DFT results

## shorted MIM capacitor with a wurtzite Al0.67Sc0.33N(0001) dielectric and Pt(111) electrodes, 16 cation planes thick, ordered alloy with zigzag chains of the rarer cation, fcc Pt strained to fit the film, abrupt single-domain model, at the interface that the polarization points away from
r2SCAN+rVV10 results
remark: not checked against measurements
N_contacts/A for Al(film)–Pt(electrode): 21.7 per nm²
minimum distance between Al in the film and Pt in the electrode: 3.01 angstrom
average Al(film)–Pt(electrode) contact distance: 3.05 angstrom